Simulation summary

Task: estimate the r2SCAN meta-GGA result for strontium peroxide (SrO2) (Immm).
Answer: ρ_calc 4.36 g/cc, E_compound − E_competing phases 23 meV/atom and crystal binding energy relative to isolated atoms 4.57 eV/atom
As measured, SrO2 (tetragonal, I4/mmm) has a density of 4.71 g/cm³ (X-ray density).

Q: What does r2SCAN meta-GGA give for Ba3PbBi2O9 (C2/m)?
A: The ρ_calc is 8.01 g/cc, the E_compound − E_competing phases is 4 meV/atom, the crystal binding energy relative to isolated atoms is 4.57 eV/atom and the D(E_F) is 0.08 per eV per atom.

Q: What does r2SCAN+rVV10 give for mercury tin arsenide (HgSn2As2) (C2/m)?
A: The ρ_calc is 7.64 g/cc, the crystal binding energy relative to isolated atoms is 2.78 eV/atom and the D(E_F) is 0.268 per eV per atom.

Q: What does r2SCAN meta-GGA give for the Mg-Pd compound MgPd4 (I4/m)?
A: The ρ_calc is 9.87 g/cc, the E_compound − E_competing phases is 1 meV/atom, the crystal binding energy relative to isolated atoms is 4.01 eV/atom and the D(E_F) is 0.99 per eV per atom.

Task: estimate the r2SCAN meta-GGA result for Mg2RuSi2 (C2/m).
Answer: ρ_calc 4.07 g/cc, E_compound − E_competing phases 30 meV/atom, crystal binding energy relative to isolated atoms 4.18 eV/atom and D(E_F) 0.36 per eV per atom

Q: What does r2SCAN meta-GGA give for tantalum tin carbide (Ta3SnC) (Cmcm)?
A: The ρ_calc is 13.93 g/cc, the E_compound − E_competing phases is 128 meV/atom, the crystal binding energy relative to isolated atoms is 7.26 eV/atom and the D(E_F) is 0.51 per eV per atom.

Q: What does r2SCAN+rVV10 give for holmium zinc sulfide (Ho6ZnS4) (Cmcm)?
A: The ρ_calc is 8.08 g/cc, the E_compound − E_competing phases is -9 meV/atom and the D(E_F) is 0.52 per eV per atom.

Task: estimate the r2SCAN+rVV10 result for thallium hexafluoroarsenate (TlAsF6) (R-3).
Answer: ρ_calc 5.65 g/cc, E_compound − E_competing phases -168 meV/atom and crystal binding energy relative to isolated atoms 3.67 eV/atom

Task: estimate the r2SCAN meta-GGA result for NaMgAl3 (I-4m2).
Answer: ρ_calc 1.91 g/cc, E_compound − E_competing phases 81 meV/atom, crystal binding energy relative to isolated atoms 2.65 eV/atom and D(E_F) 0.30 per eV per atom

Q: What does r2SCAN meta-GGA give for gallium phosphide (GaP)?
A: The ρ_calc is 4.13 g/cc, the E_compound − E_competing phases is -459 meV/atom and the crystal binding energy relative to isolated atoms is 3.64 eV/atom.
In experiments on it, the density is 4.1 g/cm³ (cubic, 293 K) and the cohesive energy is 3.51 eV per atom (zincblende).

Task: estimate the r2SCAN+U result for Y2NiMnO6 (P21/c).
Answer: ρ_calc 5.93 g/cc and E_compound − E_competing phases -33 meV/atom

Task: estimate the r2SCAN meta-GGA result for the Ta-Cu compound Ta3Cu2 (I4/mmm).
Answer: ρ_calc 14.30 g/cc, E_compound − E_competing phases 38 meV/atom, crystal binding energy relative to isolated atoms 6.30 eV/atom and D(E_F) 0.55 per eV per atom

Q: What does r2SCAN meta-GGA give for La7Rh5 (Cm)?
A: The ρ_calc is 7.49 g/cc, the E_compound − E_competing phases is 59 meV/atom, the crystal binding energy relative to isolated atoms is 5.22 eV/atom and the D(E_F) is 0.65 per eV per atom.

Q: What does r2SCAN meta-GGA give for BaNb2O6 (Pmma)?
A: The ρ_calc is 5.48 g/cc, the E_compound − E_competing phases is 36 meV/atom and the crystal binding energy relative to isolated atoms is 6.61 eV/atom.
As measured, BaNb2O6 (orthorhombic) has a density of 5.44 g/cm³ (298 K).

Task: estimate the r2SCAN meta-GGA result for the Mg-Pd-Au compound MgPdAu4 (C2/m).
Answer: ρ_calc 15.06 g/cc, E_compound − E_competing phases 28 meV/atom, crystal binding energy relative to isolated atoms 3.58 eV/atom and D(E_F) 0.28 per eV per atom

Q: What does HSE06 hybrid DFT give for scandium germanide (Sc4Ge3) (I-43d)?
A: The ρ_calc is 4.69 g/cc and the E_compound − E_competing phases is -4 meV/atom.